Computed values

tetragonal LiO2Cl in P42/ncm, freestanding sheet, 3-layer-thick film by r2SCAN+D3(BJ) => average electron effective mass 0.85 m_0
trigonal RaMgPH in P3m1 by r²SCAN => average electron effective mass 0.38 m_0
orthorhombic Sr3As2 in Immm by HSE06 => average electron effective mass 0.20 m_0
FrAgSnCl4F2 in C2 by r2SCAN+SOC => average electron effective mass 0.72 m_0